First-principles data

* 4H hexagonal elemental silver, (0001) face, 16.5 Å slab: PBEsol mean nearest-neighbor separation 2.852 Å, geometric slab thickness excluding atomic radii 14.12 Å, shortest nearest-neighbor distance 2.852 Å
* ordered Mg0.5Cd0.25Zn0.25S (space group P3m1), (11-20) face, 10.1 Å slab: PBE mean nearest-neighbor separation 2.397 Å, geometric slab thickness excluding atomic radii 8.774 Å, shortest nearest-neighbor distance 2.259 Å
* ordered W0.5Mo0.5TeS, two-dimensional crystal: PBE mean nearest-neighbor separation 2.545 Å, vertical distance between the top and bottom atoms 3.469 Å, unit-cell parameter a 3.216 Å, lattice constant b 6.297 Å, average distance from Te to its 3 nearest neighbors 2.893 Å, average distance from S to its 3 nearest neighbors 2.387 Å
* SnZrHfSe6 (space group P312), two-dimensional crystal, 3L: PBE+D3(BJ) mean nearest-neighbor separation 2.685 Å, vertical distance between the top and bottom atoms 15.46 Å, mean interlayer spacing ⟨d⟩ 6.127 Å
* In3P2Sb (space group I-4m2), (100) face, 8.6 Å slab: PBEsol mean nearest-neighbor separation 2.580 Å, geometric slab thickness excluding atomic radii 7.163 Å, shortest nearest-neighbor distance 2.511 Å
* TaNbWC3 (space group Imm2), (010) surface, 8.9 Å film: PBE mean nearest-neighbor separation 2.139 Å, geometric slab thickness excluding atomic radii 6.856 Å, shortest nearest-neighbor distance 2.037 Å
* Zn2BeS2Se (space group Imm2), (010) face, 5.6 Å slab: r2SCAN mean nearest-neighbor separation 2.185 Å, geometric slab thickness excluding atomic radii 3.725 Å, shortest nearest-neighbor distance 2.115 Å
* W2Mo3 (space group Fmmm), (010) surface, 4.4 Å film: PBEsol mean nearest-neighbor separation 2.554 Å, geometric slab thickness excluding atomic radii 2.091 Å, shortest nearest-neighbor distance 2.486 Å
* rutile-type palladium(II) fluoride (space group P4_2/mnm), (100) face, 12.0 Å slab: PBEsol mean nearest-neighbor separation 2.090 Å, geometric slab thickness excluding atomic radii 11.59 Å, shortest nearest-neighbor distance 2.072 Å
* ordered Zr0.5Ti0.5Si (space group Pmc2_1), (010) face, 10.3 Å slab: PBEsol mean nearest-neighbor separation 2.505 Å, geometric slab thickness excluding atomic radii 9.243 Å, shortest nearest-neighbor distance 2.371 Å
* 1T-PtSSe, two-dimensional crystal, 2L: PBE+D3(BJ) mean nearest-neighbor separation 2.445 Å, vertical distance between the top and bottom atoms 7.412 Å, mean interlayer spacing ⟨d⟩ 4.865 Å
* Bi2Ca (space group Cmcm), (001) face, 4.5 Å slab: r2SCAN mean nearest-neighbor separation 3.078 Å, geometric slab thickness excluding atomic radii 2.749 Å, shortest nearest-neighbor distance 2.950 Å